Simulation summary

unpassivated, adsorbate-free Si(001) surface, 2×1, reaction PH3(g) → PH2* + H* (dissociative adsorption) at neighbouring atoms of two dimers in one row (bare Ge and bare Ge), 2.36 nm² cell by transition-state theory on RPBE//r2SCAN+rVV10 (remark: r2SCAN+rVV10 missed its lab check on barriers; a higher saddle may lie on the way; the adsorbed state is at another site; the path was followed in a higher electronic state) => log₁₀ of the first-order rate constant for reaction from the adsorbed state, in s⁻¹, at 400 °C 4.9, log₁₀ of the first-order rate constant for reaction from the adsorbed state, in s⁻¹, at 600 °C 6.6, log₁₀ of the first-order rate constant for reaction from the adsorbed state, in s⁻¹, at 800 °C 7.7, log₁₀ of the first-order rate constant for reaction from the adsorbed state, in s⁻¹, at 1000 °C 8.5
hydroxylated α-cristobalite SiO₂(101) with 4.9 single silanols per nm², reaction O-WF5* + NH3 → O-WF4(NH2)* + HF (co-reactant's ligand exchange; following O-H* + WF6 → O-WF5* + HF; the grafted W is bonded to one O of the surface), 1.63 nm² cell by transition-state theory on rev-vdW-DF2//r2SCAN+rVV10 (remark: r2SCAN+rVV10 missed its lab check on barriers; a higher saddle may lie on the way; a lower path may exist; the products lie above the transition state) => log₁₀ of the first-order rate constant for reaction from the adsorbed state, in s⁻¹, at 300 °C 4.7, log₁₀ of the first-order rate constant for reaction from the adsorbed state, in s⁻¹, at 400 °C 5.9